Computed values

Compound; Space group; Case; Method; IP [eV]
zinc indium tin phosphide (ZnIn2SnP4); I-42m, no. 121; (0 0 1) face, outermost layer a half layer of ZnSn, subsurface 2 P, from the bulk band edges; HSE06; 5.30
Sr2CoRhO5; Cmc21; (010) surface, ending in half a plane of O over Co, from the bulk band edges; HSE06; 5.48